Computed values

With r2SCAN+rVV10, we obtain for H2 adsorbed on amorphous SiO2 with 4.1 OH per nm², carrying the product of O-H* + Ru(C6H6)(chd) → O-Ru(C6H6)(chd·H)* (1.45 nm² supercell) (remark: one patch of a glass that a learned potential made; the precursor's own reaction is doubtful; the reference surface relaxed to a lower form; the slab has a lower form) a dipole moment change per cell upon adsorption (positive end outward = positive) of -0.02 e Å, a vibrational zero-point term in the adsorption energy of 0.07 eV and a harmonic ΔS of adsorption at 250 °C and 1 bar of -84 J/(mol K). With ωB97M-V//ωB97X-D3(BJ), we obtain for the gas-phase dissociation CF2=CFCH=CH2⁺ → C2F3 + C2H3⁺ (parent molecule: 1,1,2-trifluoro-1,3-butadiene) (remark: not checked against measurements) a reaction energy for dissociation at 0 K of 5.07 eV. Calculations on a Zn atom (bonded to 4 O at 1.93 to 2.09 Å) in amorphous In-Ga-Zn oxide (In:Ga:Zn = 1:3:6) (defect-free, quenched sample 1) with r2SCAN with semicore states (remark: such values missed their lab check; a learned potential made the glass) yield an electric quadrupole interaction constant C_Q(⁶⁷Zn) of 20.3 MHz. With r2SCAN+rVV10//rev-vdW-DF2, we obtain for the reaction Ru(EtCp)2* + O* → Ru(EtCp)* + cyclo[C(CH2CH3)(O)CHCHCHCH]* on Ru(10-15) (remark: this method puts whole depositions too far uphill) a ΔE_r (each adsorbed species calculated separately) of -1.03 eV. Calculations on HfO2:Te (Pca2₁, Te on 3.12% of cation sites) (fully relaxed Hf31TeO64 supercell, one special quasi-random structure) with r2SCAN+rVV10 yield a mean q_B(Te) of 2.49 e, a mean q_B(Hf) of 2.73 e and a mean q_B(O) of -1.36 e. Calculations on the reaction O-H* + HfCl4 → O-HfCl3* + HCl on ZnO(0001) (wurtzite, hydroxylated, bridging OH 5.6/nm²) (1.08 nm² supercell) with r2SCAN+rVV10 (remark: this method missed its lab check on barriers; other bonds change too; the polar slab has an unscreened field) yield an E_TS relative to the separated reactants of -2.87 eV and a largest E_a from a path minimum of 1.47 eV. With ωB97M-V/SMD//B3LYP-D4, we obtain for the aqueous reaction HF + Si2H6 → SiH3F + SiH4 (undissociated molecules at 1 mol/L in pure water, no explicit solvent) (remark: checked against only a few measurements; the continuum hydrates HF too weakly) a ΔG_rxn at 25 °C of -116.2 kJ/mol and a Δ_rE (electronic) of -111.5 kJ/mol. Calculations on gaseous C7H21O4Si4 (SMILES C[Si]1O[Si](C)(C)O[Si](C)(C)O[Si](C)(C)O1) with ωB97M-V//ωB97X-D3(BJ) (remark: not checked against measurements) yield an adiabatic electron affinity E_ea of 1.53 eV. Calculations on Ti [P6_3/mmc] (sheared along [1-100] on (0001), cell otherwise free to relax) with r2SCAN meta-GGA (remark: in r2SCAN the structure is unstable, or nearly so, even before it's strained) yield a Ti–Ti distance for the most elongated Ti–Ti neighbor pair under 0% shear strain of 2.872 Å, a Ti–Ti distance for the most elongated Ti–Ti neighbor pair under 1.4% shear strain of 2.892 Å, a Ti–Ti distance for the most elongated Ti–Ti neighbor pair under 3.5% shear strain of 2.922 Å, a Ti–Ti distance for the most elongated Ti–Ti neighbor pair under 7% shear strain of 2.973 Å, a Ti–Ti distance for the most elongated Ti–Ti neighbor pair under 10.5% shear strain of 3.026 Å and a Ti–Ti distance for the most elongated Ti–Ti neighbor pair under 14% shear strain of 3.079 Å. With RPBE on rescaled r2SCAN geometries, we obtain for a H interstitial (H_i) in Al3Sc intermetallic [Pm-3m] (another low-lying interstitial site, hydrogen adjacent to 3 aluminum and 1 scandium atoms, 1.72 Å from the nearest aluminum position in the perfect crystal) (remark: not checked against measurements) a ZPE-uncorrected site energy measured from the r2SCAN-preferred hydrogen site (coordination of 2 Al and 2 Sc) of 0.00 eV. Calculations on the Si–C complex (Si_Ge–C_Ge) in diamond-cubic Ge [Fd-3m] (at the measured lattice, charge 0, atom: C with 1 Si at 1.98 Å and 3 Ge at 2.12 Å, part of the defect) with r2SCAN ΔSCF (remark: such values missed their lab check; one k-point can split like atoms by about 0.3 eV) yield a C 1s core-level shift with respect to C_Ge in the 0 charge state of -0.01 eV, an initial-state contribution to the C 1s core-level shift relative to substitutional C on the Ge site in charge state 0 of -0.08 eV and a final-state contribution to the C 1s core-level shift relative to C on the Ge site in charge state 0 of 0.07 eV. Calculations on an O atom (bonded to 1 Ga and 3 Zn; 3.85 Å from the defect) at an O vacancy holding one H (charge -1; as H on metal; the missing O was bonded to 1 In, 1 Ga and 1 Zn; nearest metals Ga at 1.8 Å, Zn at 2.0 Å, In at 2.5 Å, Zn at 3.0 Å and Zn at 3.3 Å) in amorphous oxide with a metal composition of In:Ga:Zn = 2:1:2 with r2SCAN meta-GGA (remark: not checked against measurements; a learned potential made the glass; it may ionize in a larger cell; metals trap two of the electrons, and in HSE06 such forms are almost never as stable as charge +1; includes a lasting rearrangement of the glass; without the cell's charged background, about 0.2 eV higher per unit of positive charge; with the core hole its sign may differ) yield an initial-state ΔBE(O 1s) vs. the O mean in the defect-free film of 0.33 eV and an initial-state chemical shift of the O 1s XPS binding energy from the same atom's defect-free value of -0.02 eV.